{"formula": "hydroxylated α-Al2O3(0001) surface with 15.3 bridging OH groups per nm²", "case": "F atom (in F4P; bonded to P; F-P 1.59 Å; one of 2 alike) of reacted PF5 (split into F4HOP (with OH from the slab, with no bond to the surface) and F (on Al)), at a coverage of 0.73/nm²", "xc": "r2SCAN ΔSCF on r2SCAN+rVV10 geometries", "remark": "not checked against measurements; other products may be lower", "core-level F 1s binding-energy shift (relative to F bonded to P in gaseous PF5, a mean over 5 such atoms) [eV]": -3.33, "initial-state part of the F 1s shift (relative to F bonded to P in gaseous PF5, a mean over 5 such atoms) [eV]": -2.40, "final-state (screening) part of the F 1s shift (relative to F bonded to P in gaseous PF5, a mean over 5 such atoms) [eV]": -0.93}
{"formula": "α-cristobalite SiO2(101) with 4.9 single silanols per nm²", "case": "band of the bend of OH bonded to Si (one mode per cell) at the reacting site after the step O-SiMe3* + GaMe3 → O-GaMe2* + SiMe4 (earlier: SiMe3(NMe2) binds at O-H and loses NMe2 as HNMe2), 1.6 nm² cell", "xc": "PBEsol", "remark": "not checked against measurements; the product may have lower forms", "infrared intensity (per cell, field normal to the surface) [km/mol]": 38}
{"formula": "W diffusion along the Σ9 (114)[1-10] symmetric tilt grain boundary in bcc Mo", "xc": "r2SCAN", "remark": "this method missed its lab check", "energy of the substitutional W above the most stable state of W there [eV]": 0.00, "energy of the pair of substitutional W and a vacancy on Mo sites above the most stable state of W there [eV]": 1.67, "energy of the W interstitial or interstitialcy above the most stable state of W there [eV]": 1.61}
{"formula": "monoclinic hafnia", "sg": "P21/c", "case": "Li interstitial defect paired with Sr incorporated on the Hf sublattice, charge 0, spin 1/2, about C1 symmetry, nucleus: Sr with 7 O at 2.27 to 2.52 Å, part of the defect, 4.43 Å from the atom with the most spin", "xc": "HSE06", "remark": "this charge is never the stable one", "quadrupole coupling eQVzz/h of ⁸⁷Sr [MHz]": 80.9, "field-gradient asymmetry η": 0.85, "net spin on the atom (in its Voronoi cell) [electrons]": 0.010, "net s spin on the atom (in its PAW sphere) [electrons]": 0.003, "net p spin on the atom (in its PAW sphere) [electrons]": 0.005, "net d spin on the atom (in its PAW sphere) [electrons]": 0.005}
{"formula": "heavily indium-doped 3C-SiC (F-43m, doping concentration 1.8×10²¹ cm⁻³, 3.7% C-site substitution)", "case": "neutral dopants in a periodic supercell, undoped r2SCAN lattice parameters, without SOC", "xc": "HSE06 on r2SCAN geometries", "remark": "not checked against measurements; dopant states pin the Fermi level, so the carrier count is an estimate", "shift of the conduction band edge on doping (aligned at the host's cores) [eV]": -0.009}
{"formula": "TS2 (Ga(OH)2(H2O)-AsH2 + HF, Ga–As cleavage, GaAs cluster model, aq.)", "case": "1 further explicit water, etchant at 1 mol/L, a path on which the metal first binds the new group; at this point: 3 H transfers", "xc": "ωB97M-V/SMD//B3LYP-D4", "Ga-As Wiberg bond order (bond to the leaving group)": 0.80, "intrinsic atomic orbital charge on the central Ga [e]": 1.18, "intrinsic atomic orbital charge on the leaving As [e]": 0.10}
{"formula": "the aqueous cleavage of the Si-O bond of SiF3-OGa(OH)2(H2O) (a cluster model of a silicate of Ga) by F⁻", "case": "3 further explicit waters, etchant at 1 mol/L, associative path", "xc": "LC-ωPBE-D3(BJ)/SMD//B3LYP-D4", "remark": "this method missed its lab check; the change with temperature is unreliable; the metal has fewer neighbors than in many solids, so may react far more easily than its film; the metal may hold too few waters; forms with a further bridge, which can be much lower, were left out", "log10 of the Eyring rate per bond in s⁻¹ (80 °C, 1 mol/L of etchant)": 8.1}
{"formula": "vacancy on the Ga site near the interface of SiO2 on both polar surfaces of Al0.25Ga0.75N", "case": "interface 2: N-polar Al0.25Ga0.75N(000-1) against SiO2, site 1.2 Å into Al0.25Ga0.75N with 4 N neighbours", "xc": "HSE06", "remark": "one site in one model; the defect moves or rebonds away from this site", "net spin moment (charge state -1) [μB]": 2, "shortest distance across the vacancy, N-N (charge state -1) [Å]": 2.82, "largest Hirshfeld spin of one atom, on N (charge state -1) [μB]": 0.67}
{"formula": "gaseous LaCp2(SiH3)", "case": "name: bis(cyclopentadienyl)(silyl)lanthanum", "xc": "binary-encounter-Bethe (BEB) theory on Hartree-Fock orbitals with an ωB97M-V threshold", "remark": "not checked against measurements", "peak total electron-impact ionization cross section [Å²]": 32.1, "electron energy at the peak of the ionization cross section [eV]": 67}
{"formula": "Pd_6 on fully CH3-terminated Si(111) (one CH3 on each top Si atom)", "xc": "r2SCAN+rVV10", "remark": "this method missed its lab check; reactions weren't searched for, so a lower one may exist", "energy of a form that breaks surface bonds, relative to the lowest intact form [eV]": -8.33}
{"formula": "hydroxyl-terminated hexagonal La2O3(0001) with a surface OH density of 10.0 nm⁻²", "case": "reaction O-H* + TiCl4 → O-TiCl3* + HCl (first ligand exchange), lateral cell area of 1.20 nm²", "xc": "HSE06-D3(BJ)//r2SCAN+rVV10", "remark": "r2SCAN+rVV10 missed its lab check on barriers; the products lie above the transition state; the saddle covers only part of the step", "transition-state energy (relative to the separated reactants) [eV]": -3.14}
{"formula": "single In adatom on 1L-MoTe2", "xc": "r2SCAN+rVV10", "remark": "this method missed its lab check on barriers", "hopping diffusion barrier in the easiest direction [eV]": 0.149}
{"formula": "F in place of O at the 180° domain wall on (21-30) in wurtzite ZnO", "case": "an IDB* with a kink every 2½ cells, whose step moves those kinks, charge +1, one defect per 89 Å² of wall", "xc": "r2SCAN+rVV10", "remark": "not checked against measurements", "barrier for the same area of wall without the defect [eV]": 0.491}
{"formula": "interstitial O atom in the vicinity of the a-HfO2/a-In2O3 interface", "case": "at a depth of 1.4 Å in amorphous In2O3 from interface 1, bonded to 2 In + 1 O for q = +2 and to 4 In for q = -2", "xc": "HSE06", "remark": "one site in one model; not converged with the cell's size; its depth differs with its charge; this method missed its lab check", "effective correlation energy U (charge 0) [eV]": 1.42}
{"formula": "RuAl(110) (clean surface)", "case": "surface Ru atom (bonded to 6 Al and 4 Ru, and to 2 C of the adsorbate; 0.1 Å above the adsorbate-free surface's top heavy atom; one of 2 alike) beside intact adsorbed Pt(MeCp)Me3, at a coverage of 1.00/nm²", "xc": "r2SCAN+rVV10", "remark": "partly dissociated, with a bond stretched by over 18%; at best metastable, as a reacted form is lower", "shortest bond length Ru-Al [Å]": 2.52, "longest bond length Ru-Al [Å]": 2.65, "shortest bond length Ru-Ru [Å]": 2.98, "longest bond length Ru-Ru [Å]": 3.05, "shortest bond length Ru-C (to the adsorbate) [Å]": 2.18, "longest bond length Ru-C (to the adsorbate) [Å]": 2.25}
{"formula": "β-gallium(III) oxide", "sg": "C2/m", "case": "Ti incorporated on the Ga sublattice paired with Li incorporated on the Ga sublattice, charge +2, spin 3/2, on the Ga site with 4 O at a mean 1.84 Å and the Ga site with 6 O at a mean 2.00 Å, about Cs symmetry, nucleus: Ti with 6 O at 1.88 to 2.13 Å, part of the defect, 3.65 Å from the atom with the most spin", "xc": "DD-PBE0 on HSE06 geometries", "remark": "the ground state is unsure", "net spin on the atom (in its Voronoi cell) [electrons]": -0.001}